## Ni7Ge4 [Imm2, No. 44]
DFT (r2SCAN) results
position of the lowest plasmon resonance: 19.38 eV

## Ce3Au3Bi4 [I-43d, No. 220]
r2SCAN+rVV10 results
Vzz at the Au nucleus: -2.46 ×10²¹ V/m²
EFG asymmetry (Au): 0.15
unsigned quadrupole coupling constant (QCC) of Au: 32.6 MHz
frequency of the uppermost Au NQR line: 16.4 MHz